First-principles data

| formula | space group | case | functional | result | experiment |
|---|---|---|---|---|---|
| Na3AgPd2Te4 | Cm | - | r2SCAN | calculated density 5.69 g cm⁻³; E_hull (compound itself excluded from the hull) 44 meV per atom; cohesive energy (E_coh) 2.98 eV/atom | - |
| ZnTiSb2O6 | P1 | - | r2SCAN+rVV10 | calculated density 5.58 g cm⁻³; E_hull (compound itself excluded from the hull) 55 meV per atom; cohesive energy (E_coh) 4.95 eV/atom | - |
| LaAuRuO4 | Pmc21 | - | r2SCAN | calculated density 8.64 g cm⁻³; E_hull (compound itself excluded from the hull) 41 meV per atom; cohesive energy (E_coh) 5.48 eV/atom; DOS at the Fermi level 0.05 per eV per atom | - |
| VTe | P63/mmc | - | r2SCAN+rVV10 | calculated density 6.45 g cm⁻³; E_hull (compound itself excluded from the hull) 63 meV per atom; cohesive energy (E_coh) 4.26 eV/atom | - |
| Mn4AlSnGe | C2/m | - | r2SCAN | calculated density 6.31 g cm⁻³; E_hull (compound itself excluded from the hull) 90 meV per atom; cohesive energy (E_coh) 3.47 eV/atom; DOS at the Fermi level 0.39 per eV per atom | - |
| Sn3Si3Bi | P1 | - | r2SCAN | calculated density 5.21 g cm⁻³; E_hull (compound itself excluded from the hull) 65 meV per atom; cohesive energy (E_coh) 3.66 eV/atom; DOS at the Fermi level 0.06 per eV per atom | - |
| Heusler Co2MnSi | Fm-3m | - | r2SCAN | calculated density 7.67 g cm⁻³; E_hull (compound itself excluded from the hull) -123 meV per atom; cohesive energy (E_coh) 4.81 eV/atom; DOS at the Fermi level 0.28 per eV per atom | - |
| CaUO4 | Pca21 | - | r2SCAN | calculated density 6.60 g cm⁻³; cohesive energy (E_coh) 6.58 eV/atom | CaUO4 (R-3m): density 7.45 g/cm³ |
| Rh2InSb | Pmn21 | - | r2SCAN | calculated density 9.80 g cm⁻³; E_hull (compound itself excluded from the hull) 80 meV per atom; cohesive energy (E_coh) 4.40 eV/atom; DOS at the Fermi level 0.47 per eV per atom | - |
| SrMg5Ge3 | Pnma | - | r2SCAN | calculated density 3.58 g cm⁻³; E_hull (compound itself excluded from the hull) 21 meV per atom; cohesive energy (E_coh) 2.87 eV/atom; DOS at the Fermi level 0.11 per eV per atom | - |
| Cu2MoO3 | P21/m | no spin | r2SCAN | calculated density 5.91 g cm⁻³; cohesive energy (E_coh) 4.98 eV/atom; DOS at the Fermi level 0.187 per eV per atom | - |
| Cu2Ru2O5 | P1 | - | r2SCAN | calculated density 7.09 g cm⁻³; E_hull (compound itself excluded from the hull) 75 meV per atom; cohesive energy (E_coh) 4.73 eV/atom; DOS at the Fermi level 0.32 per eV per atom | - |
| BiSc2F3 | P63/mmc | - | r2SCAN+rVV10 | calculated density 5.88 g cm⁻³; E_hull (compound itself excluded from the hull) 239 meV per atom; cohesive energy (E_coh) 5.18 eV/atom; DOS at the Fermi level 0.21 per eV per atom | - |
| β-Mg3As2 | P-3m1 | - | r2SCAN+rVV10 | calculated density 3.52 g cm⁻³; cohesive energy (E_coh) 3.07 eV/atom | Mg3As2 (phase not stated): density 3.148 g/cm³ (298 K, cubic) |
| ZnInSbTe | R3m | - | r2SCAN+rVV10 | calculated density 5.67 g cm⁻³; E_hull (compound itself excluded from the hull) 106 meV per atom; cohesive energy (E_coh) 2.67 eV/atom; DOS at the Fermi level 0.02 per eV per atom | - |
| Ru2Ag3As5 | Pm | - | r2SCAN+rVV10 | calculated density 8.67 g cm⁻³; E_hull (compound itself excluded from the hull) 58 meV per atom; cohesive energy (E_coh) 4.04 eV/atom; DOS at the Fermi level 0.17 per eV per atom | - |
| V2AsSe | P-6m2 | - | r2SCAN | calculated density 6.05 g cm⁻³; E_hull (compound itself excluded from the hull) 64 meV per atom; cohesive energy (E_coh) 4.48 eV/atom | - |
| Zr2N | P-1 | no spin | r2SCAN | calculated density 6.73 g cm⁻³; cohesive energy (E_coh) 6.72 eV/atom; DOS at the Fermi level 0.537 per eV per atom | - |
| CsCd4Fe5S12 | P1 | - | r2SCAN | calculated density 3.92 g cm⁻³; E_hull (compound itself excluded from the hull) 64 meV per atom; cohesive energy (E_coh) 3.58 eV/atom | - |
| TiSi2 | I4/mmm | - | r2SCAN | calculated density 4.09 g cm⁻³; cohesive energy (E_coh) 4.99 eV/atom; DOS at the Fermi level 0.497 per eV per atom | TiSi2 (orthorhombic, Fddd): density 4.15 g/cm³ |
| Mn7C | C2/m | - | r2SCAN | calculated density 6.18 g cm⁻³; E_hull (compound itself excluded from the hull) 25 meV per atom; cohesive energy (E_coh) 3.80 eV/atom; DOS at the Fermi level 0.51 per eV per atom | - |
| Ta3Te5 | C2/m | - | r2SCAN+rVV10 | calculated density 9.20 g cm⁻³; E_hull (compound itself excluded from the hull) 32 meV per atom; cohesive energy (E_coh) 5.08 eV/atom; DOS at the Fermi level 0.41 per eV per atom | - |
| WFe4SiB2 | I4/mcm | - | r2SCAN | calculated density 8.84 g cm⁻³; E_hull (compound itself excluded from the hull) 165 meV per atom; cohesive energy (E_coh) 5.60 eV/atom; DOS at the Fermi level 0.27 per eV per atom | - |
| Fe2ScSbS5 | C2/m | - | r2SCAN+rVV10 | calculated density 3.73 g cm⁻³; E_hull (compound itself excluded from the hull) 76 meV per atom; cohesive energy (E_coh) 4.47 eV/atom | - |